DFT results

We ran HSE06 ΔSCF on r2SCAN geometries on an O atom (neighbours Ga at 1.87 Å (which has 4 O), Zn at 1.88 Å (4 O), Ga at 2.07 Å (5 O), Zn at 2.20 Å (4 O)) in low-density a-InGaZnO4 model with ρ = 5.53 g·cm⁻³ (defect-free, quenched sample 2) (remark: not checked against measurements; a learned potential made the glass) and found that its XPS chemical shift ΔE_b of the O 1s level relative to its mean in the defect-free film is 0.50 eV.

We ran r2SCAN on HSE06 geometries on the oxygen vacancy (VO) in rutile SnO2 (charge +1, spin 1/2, about C2v symmetry, nucleus: Sn with 6 O at 2.05 to 2.09 Å, 3.7 Å from the atom with the most spin, mean of 4 alike) and found that its spin density integrated over the atom's Voronoi cell is 0.005 electrons.

When a substitutional gold impurity at the indium site (AuIn) in InP (net spin 2 μB at charge 0 and 1 μB at charge -1) is calculated with r2SCAN meta-GGA (remark: the spin is unsure; such barriers missed their lab check, and real ones can be far lower), the Marcus barrier for electron capture in charge state 0 is 0.73 eV and the nonradiative hole capture barrier in the Marcus approximation, charge state -1 before capture is 0.15 eV.

We ran ωB97M-V//ωB97X-D3(BJ) on the gas-phase dissociation GaMe(NMe3)⁺ → GaMe + NMe3⁺ (remark: not checked against measurements) and found that its ΔE_diss(0 K) is 1.77 eV.

We ran rev-vdW-DF2 on a 4-atom Mg cluster on monolayer WSe2 (lowest form found, unreacted with the surface) (remark: the same calculation in r2SCAN+rVV10 missed its lab check; the program warned about an electronic state) and found that its E_detach (one atom to an isolated adatom) is 0.30 eV.

We ran TASK on vacant O site near the boundary between non-crystalline HfO2 and non-crystalline InGaZnO4 (4.0 Å into the amorphous InGaZnO4 from interface 1, at a site bonded to 3 Ga) (remark: one site in one model; one charge is only metastable; the glass itself may hold the carrier; includes a wider rearrangement of the stack; not converged with the cell's size; a lower structure may be missing; the same calculation in HSE06 missed its lab check) and found that its E(+2/+1) − E_V, with E_V of amorphous InGaZnO4 is 2.73 eV.

When a Ga atom (bonded to 4 O; 3.46 Å from the defect) at interstitial H (charge -1; as H on metal; nearest metals Ga at 1.8 Å, In at 2.0 Å, In at 2.7 Å, In at 3.1 Å and In at 3.4 Å) in amorphous In-Ga oxide (In:Ga = 1:1) is calculated with LAK on r2SCAN geometries (remark: such values missed their lab check; a learned potential made the glass; usually not the lowest form at this charge; includes a lasting rearrangement of the glass), the ⁷¹Ga NMR quadrupolar coupling parameter C_Q is 16.0 MHz.

We ran r2SCAN+rVV10 on epitaxial Pb strained to the in-plane lattice of Mo(100) (2 monolayers) (remark: the slab's magnetism may be an artefact) and found that its E_vac − E_F is 3.74 eV, its nearest-neighbour distance between first-layer atoms and substrate Mo atoms is 3.00 angstrom, its mean Bader charge per first-layer atom is -0.16 e and its layer-resolved Hirshfeld spin moment per atom of the top layer, absolute value is 0.00 μ_B.

When a (201)-oriented surface of PdAl (P213, #198) (outer planes as cut: Al/Al/Al/Al at depths of 0.0/0.3/0.7/1.0 Å) is calculated with rev-vdW-DF2 (remark: not checked against measurements), the surface energy γ (at mid-range chemical potentials) is 1.86 J/m^2, the surface energy γ (Al-poor limit) is 2.13 J/m^2 and the surface energy γ (Al-rich limit) is 1.59 J/m^2.

We ran DFT-LDA on rutile-phase TiO2 containing 1 Pb and 2 Ta in place of Ti atoms per 8 formula units (lowest arrangement found, stress-free, space group Cm, the ideal rutile cell's axes a ≤ b) (remark: the same calculation in r2SCAN+rVV10 missed its lab check; the cell is polar, so this may be a frozen ferroelectric's response; undoped rutile TiO2 comes out much too soft) and found that its soft phonon frequency for polarization along a is 208 cm^-1, its soft phonon frequency for polarization along b is 208 cm^-1, its soft-mode frequency along the c axis is 96 cm^-1, its proportion of the ionic dielectric response along a arising from the soft phonon is 0.26, its soft-mode fraction of the ionic dielectric constant along b is 0.26 and its relative contribution of the soft mode to the lattice dielectric constant along c is 0.14.

We ran HSE06 hybrid DFT on a Si dangling bond (backed by three Si, a centre of the Pb family) with added F near the interface of SiO2 on pseudomorphic Si0.75Ge0.25(110) with the in-plane lattice constant of Si (1.0 Å into the Si0.75Ge0.25 from interface 1) (remark: one site in one model; the site was built around H, so may be tight; a lower structure may be missing; not checked against measurements) and found that its passivation reaction energy relative to F2 molecules, with the Fermi level at Si0.75Ge0.25 midgap (negative if exothermic) is -4.84 eV and its passivation reaction energy (negative if exothermic) from HF, releasing 1/2 H2 (Fermi level at mid-gap of Si0.75Ge0.25) is -1.93 eV.

When wurtzite AlN with Ca on 12.5% of the cation sites and Ge on 12.5% of the cation sites (stress-free, one quasi-random Al36Ca6Ge6N48 cell) is calculated with r2SCAN+rVV10, the mean q_B(Al) is 2.49 e, the mean q_B(Ge) is 2.04 e, the mean q_B(Ca) is 1.42 e and the mean q_B(N) is -2.30 e.